DFT results

With rVV10, we obtain for a neutral V vacancy (site 1 of 2) in W2V2S7Se (space group Cm) (24-atom cell, from the pure elements) (remark: doubtful: it relaxed to a cell whose proportions differ from the given one's by over 8%) a formation energy of 4.39 eV.

With r²SCAN, we obtain for neutral Nb on the Hf site (site 1 of 3) in C<sub>2</sub>Hf<sub>3</sub>NbSi<sub>2</sub> (space group P3m1, #156) (32-atom cell, from the pure elements) a formation energy of 0.40 eV.

With GAM, we obtain for a neutral Au vacancy in PdAu2Al6 (space group C2/m) (45-atom cell, from the pure elements) (remark: doubtful: it includes the strain energy of another functional's geometry) a formation energy of 1.89 eV.

Calculations on a neutral native Bi interstitial in BiCaCoLa<sub>2</sub> (space group P4/mmm, #123) (30-atom cell, from the pure elements) with GGA-PBEsol yield a formation energy of 1.42 eV.